Computed values

| Formula | Symmetry | Method | Modulus of rigidity (G) [GPa] | Young's modulus [GPa] |
|---|---|---|---|---|
| InAsS | P21/m | r2SCAN+rVV10 | 32 | 82 |
| Cu2GeTe2Se | Imm2 | r2SCAN+rVV10 | 25 | 67 |
| ZnBeTe2 | I-42d | r2SCAN+rVV10 | 33 | 83 |
| CrAl31Bi16Sb16 | C2 | r2SCAN+rVV10 | 25 | 65 |
| Dy3Au4Zn2 | Pnma | r2SCAN+rVV10 | 26 | 73 |
| 2H-AgCoO2 | P63/mmc | r2SCAN+rVV10 | 58 | 158 |
| B16TeSe15 | Cm | r2SCAN+D4 | 37 | 88 |
| Sr3Ag4Zn4 | Immm | r²SCAN | 15 | 41 |
| AsSe2 | C2 | r2SCAN+D4 | 9 | 22 |
| Ba2Ti6O13 | C2/m | r²SCAN | 71 | 182 |
| Cu2InO4 | I41/a | r2SCAN+rVV10 | 71 | 188 |
| SrGa2As2 | R-3m | r2SCAN+rVV10 | 42 | 103 |
| La15Cu16AlO48 | R3 | r2SCAN+U | 80 | 208 |
| AgMg2InS4 | Cm | r²SCAN | 17 | 47 |
| Sc9Al3N2 | P-3m1 | r²SCAN | 60 | 148 |
| CuNi7S16 | R-3 | r²SCAN | 66 | 160 |